Simulation summary

Crystal, Case, Method, Remark, Result
V_Si near the nitrided SiO2/4H-SiC interface on the polar faces, "3.8 Å into the 4H-SiC from interface 2, the C face, (000-1), of 4H-SiC against nitrided SiO2, at a site bonded to 4 C", HSE06, one site in one model; the defect moves or rebonds away from this site; this method missed its lab check, effective correlation energy U (charge -1) 0.45 eV
N_O centre near the interface of Al2SiO5-capped GaN(0001), "0.8 Å into amorphous Al2SiO5 from interface 1, Ga face (0001) of GaN against Al2SiO5, site bonded to 2 Al + 1 Ga", HISS, one site in one model; not converged with the cell's size; the same calculation in HSE06 missed its lab check, effective correlation energy U (charge +2) 2.15 eV; effective correlation energy U (charge +1) -1.31 eV; effective correlation energy U (charge 0) 1.73 eV
an interstitial O2 molecule in amorphous Ga-Zn oxide (Ga:Zn = 5:1), "at a site beside a void where it rests at charge 0 as a triplet O2 molecule, with O bonded to no metal, and O bonded to no metal", DD-PBE0, "a learned potential made the glass; not checked against measurements, and a related check on crystals missed; one site in one model", effective correlation energy U 0.03 eV
interstitial O atom in the vicinity of the a-Al2O3/a-InGaZn4O7 interface, "on the a-Al2O3 side, 0.1 Å from interface 1, bonds: 2 O at charge +2, 2 Al and 3 Zn at charge -2", HSE06, one site in one model; not converged with the cell's size; its depth differs with its charge; this method missed its lab check, effective correlation energy U (charge +1) -0.91 eV
interstitial O in amorphous In-Ga oxide (In:Ga = 1:5), "at a site where it rests at charge 0 as a peroxide ion, with O bonded to Ga at 2.00 Å, Ga at 2.09 Å, and O bonded to Ga at 1.87 Å, Ga at 1.99 Å", HISS, "a learned potential made the glass; not checked against measurements, and a related check on crystals missed; a single hole may be bound too weakly; one site in one model; includes a lasting rearrangement of the glass", effective correlation energy U -1.45 eV
"interstitial H near the Al2O3/GaAs(001) interface, the GaAs being As-terminated", "in GaAs at a distance of 1.0 Å from its lower As-terminated (001) interface with Al2O3 (no. 2), 1-fold As-coordinated at q = +1, 1-fold at q = -1", HISS, one site in one model; the same calculation in HSE06 missed its lab check, effective correlation energy U (charge 0) -0.48 eV
"near-interface V_Ga, fully strained (pseudomorphic) Al0.5Ga0.5N on GaN(0001)", "6.2 Å into the GaN from interface 1 (Ga-face (0001) GaN against Al0.5Ga0.5N), site bonded to 4 N", r2SCAN, one site in one model; the defect moves or rebonds away from this site; a broken-symmetry spin state; the same calculation in HSE06 missed its lab check, effective correlation energy U (charge +2) -0.38 eV; effective correlation energy U (charge +1) 0.09 eV
vacant O site near the boundary between non-crystalline HfO2 and non-crystalline In2O3, "layer: amorphous In2O3, distance from interface 1: 0.6 Å, bonded atoms: 1 Hf + 2 In", HISS, one site in one model; a lower state of another sort isn't counted; a lower structure may be missing; the same calculation in HSE06 missed its lab check, effective correlation energy U (charge +1) -1.02 eV